First-principles data

[HSE06] alpha-aluminum(III) oxide, Zr–La complex (Zr_{Al}–La_{Al}), charge -1, spin 1, about C1 symmetry, nucleus: O with 2 Al at 1.73 to 1.82 Å, 1 Zr at 2.09 Å and 1 La at 2.40 Å, 2.09 Å from the atom with the most spin: net p spin on the atom (in its PAW sphere) = 0.006 electrons